First-principles data

compound  symmetry  case  method  remark  result  measured
tetragonal K2TiMoO6  No. 123  under 20 GPa pressure  PBE  -  cell volume per atom 11.2 A^3/atom  -
cubic perovskite PbHfO3  -  -  PET-OMAD-S (machine-learned potential)  -  K0 173 GPa  PbHfO3 (orthorhombic perovskite, Pbam): bulk modulus 142 GPa
NaCl-type GdN  -  -1% equibiaxial strain in (110)  PET-OMat-S (machine-learned potential)  -  total energy per atom referenced to zero strain 3.114 meV atom⁻¹; mean biaxial stress (tension positive) -3.237 GPa  -
monoclinic NaAgCuF4  No. 7  applied [010]–[001] shear of +4.5%  LDA  doubtful  harmonic mean of the directional hole effective masses 5.438 m_0; largest atomic spin magnetic moment 0.657 μ_B; total energy per atom referenced to zero strain 1.478 meV atom⁻¹  -